First-principles data

r2SCAN+rVV10 run on unpassivated Si0.5Ge0.5(100), p(2×2) buckled-dimer reconstruction, etch step (*Ge)(*GeF)(*Si)SiF → the surface without it + SiF2(g) (SiF2 leaving, with its neighbour's F; once the site has reacted with 1 F2), 1.22 nm² slab model (remark: for the first to leave a perfect terrace; one random arrangement of the alloy) finished: change in outward dipole moment per cell after the reaction step and removal of any gaseous product, relative to the surface before the step = 0.35 e Å
r2SCAN+rVV10 run on hydrogen-terminated germanium (111) with one Ge-H bond per top-layer atom, etch step (*Ge)Ge(OH)3 + HF(g) → *GeH + GeF(OH)3(g) (HF breaking the last Ge-Ge back bond; once the site has reacted with 2 H2O), 1.25 nm² slab model (remark: may include the relief of strain in an etched pit) finished: change in outward dipole moment per cell after the reaction step and removal of any gaseous product, relative to the surface before the step = 0.00 e Å
r2SCAN+rVV10 run on α-cristobalite SiO2(101) at a hydroxyl coverage of 4.9 nm⁻² (one OH per silanol Si), reaction O-SiH2Me* + O → O-SiH2(CH2)* + OH (hydrogen abstraction by a radical; following O-H* + SiH3Me → O-SiH2Me* + H2; the grafted Si is bonded to one O of the surface), lateral cell size 1.63 nm² finished: change in outward dipole moment per cell from the pre-reaction to the post-reaction surface (any gaseous product removed) = -0.03 e Å